{"compound": "ordered Hf0.5Zr0.5GeO4", "space_group": "I-4m2, no. 119", "method": "RPBE", "hole effective mass (harmonic mean over directions) [m_0]": 2.507}
{"compound": "ordered In0.5Ga0.5S", "space_group": "Pmn21, no. 31", "method": "DFT (PBE)", "remark": "doubtful: it includes the strain energy of another functional's geometry", "formation energy [eV/atom]": -0.6}
{"compound": "β-tin", "system": "(100) surface, 8.9 Å slab", "method": "DFT (PBE)", "mean density of states in a window of roughly ±0.4 eV centred on EF [states/eV per atom]": 0.597}
{"compound": "ZnAl2SiO6", "space_group": "P-3m1", "system": "neutral Si-on-Zn antisite, 40-atom cell, from the pure elements", "method": "PET-OMat-S (machine-learned potential)", "remark": "doubtful: it includes the strain energy of another functional's geometry", "formation energy E_f [eV]": -0.1}
{"compound": "CoNiSi4", "space_group": "C2/m", "method": "DFT (PBEsol)", "mean density of states in a window of roughly ±0.4 eV centred on EF [states/eV per atom]": 0.183}
{"compound": "CuAu-ordered Ga2AsP", "space_group": "P-4m2", "method": "GW (G0W0 from PBE)", "computed energy band gap [eV]": 1.5, "experiment": "GaP0.5As0.5 (alloy, F-43m): band gap = 2.05 eV"}
{"compound": "Th2SbN2", "space_group": "I4/mmm, no. 139", "system": "In substituting for Sb, biaxial ε∥ = -2% on (001), doping level 1/5", "method": "DFT (PBEsol)", "mean density of states in a window of roughly ±0.4 eV centred on EF [states/eV per atom]": 0.303}
{"compound": "ordered W0.5Mo0.5Se1.5Te0.5", "space_group": "Pmn21, no. 31", "method": "HSE06@PBE", "computed energy band gap [eV]": 1.1}